First-principles data

compound & case & method & remark & effective polar phonon wavenumber [1/cm] \\
\hline
Mg:Hf$_{0.5}$Zr$_{0.5}$O$_{2}$, tetragonal P42/nmc, 3.12% cation-site substitution with 1.56% compensating and 1.56% additional uncompensated O-site vacancies & 0 GPa, Zr$_{16}$Hf$_{15}$MgO$_{62}$ quasirandom supercell, single configuration & r2SCAN+rVV10 & the cell is held, and may deform if free; the atoms moved further after the cell was relaxed, which leaves some stress & 138 \\